According to r²SCAN, Pr2Fe3Co6Si9 (space group I4/mmm) has a ΔEf of -0.50 eV/atom. According to PBE, Tm2YbMg (space group Fm-3m) has a ΔEf of 0.02 eV/atom. According to r2SCANh, BaAc2SeF6 (space group P-3m1) has a ΔEf of -4.17 eV/atom. Experiment gives EuO (Fm-3m) a formation enthalpy of -592 kJ/mol (298 K). At the r2SCAN+rVV10 level, rock-salt europous oxide shows a ΔEf of -3.12 eV/atom. According to r²SCAN, Cd2AuGaO4 (space group P-3m1) has a ΔEf of -1.10 eV/atom. According to HSE06, Ba6Hf4O13(OH)2 (space group P1) has a ΔEf of -3.07 eV/atom. At the r2SCAN+rVV10 level, LiTlTe (space group P63/mmc) shows a ΔEf of -0.69 eV/atom. According to PBE, LiMnN (space group F-43m) has a ΔEf of -0.19 eV/atom. At the HSE06 level, chalcopyrite magnesium silicon diphosphide (space group I-42d) shows a ΔEf of -0.50 eV/atom. According to r2SCAN+U, LiMoF4 (space group I41md) has a ΔEf of -2.92 eV/atom. At the r²SCAN level, KCuZnTe2 (space group I-4m2) shows a ΔEf of -0.63 eV/atom. At the r2SCAN+rVV10 level, stannous chlorofluoride (space group Pnma) shows a ΔEf of -1.84 eV/atom. According to PBE, barium hexafluorostannate (space group P63/mmc) has a ΔEf of -3.06 eV/atom. At the r²SCAN level, BeHF (space group P-1) shows a ΔEf of -1.76 eV/atom. According to r²SCAN, BaLaMn2O6 (space group R32) has a ΔEf of -2.78 eV/atom. At the r2SCAN+rVV10 level, CaIn4Cl6 (space group P4/mnc) shows a ΔEf of -1.46 eV/atom.